Computed values

When a C vacancy (charge +2; 1.3 Å into the 4H-SiC from the interface at the Si face (0001) of 4H-SiC; nearest its centre are O at 0.3 Å, Si at 1.9 Å and Si at 2.0 Å) in a stack of SiO2/4H-SiC structure with polar interfaces is calculated with PBEsol on HSE06 geometries (remark: atoms' shifts narrowly missed their lab check; one small model of the interface; atoms move off their sites), the initial-state C 1s binding-energy shift caused by the defect (mean over 3 atoms 3.0 Å from the defect's centre) is 1.05 eV, the initial-state C 1s binding-energy shift caused by the defect (one atom 3.1 Å from the defect's centre, the 3rd highest in value of 3 sorts there) is 0.94 eV, the initial-state C 1s binding-energy shift caused by the defect (mean over 3 atoms 3.1 Å from the defect's centre, the 2nd highest in value of 3 sorts there) is 1.07 eV, the initial-state C 1s binding-energy shift caused by the defect (one atom 3.1 Å from the defect's centre, the highest in value of 3 sorts there) is 1.21 eV, the initial-state O 1s binding-energy shift caused by the defect (one atom 3.2 Å from the defect's centre) is 1.10 eV and the initial-state C 1s binding-energy shift caused by the defect (one atom 3.2 Å from the defect's centre) is 1.06 eV.